DFT results

Calculations on Au diffusion along the coincidence-site-lattice interface between Ir(111) and O-terminated α-quartz SiO<sub>2</sub>(0001) (13:4 surface unit cells, twist angle 13.9°, in-plane strain in SiO<sub>2</sub> of -0.4% and -0.4%) with PBEsol (remark: the same calculation in r2SCAN missed its lab check; an idealized interface) yield an energy of the substitutional Au above the most stable state of Au there of 0.00 eV, an energy of the pair of substitutional Au and a vacancy on Ir sites above the most stable state of Au there of 0.14 eV and an energy of the Au interstitial or interstitialcy above the most stable state of Au there of 1.26 eV.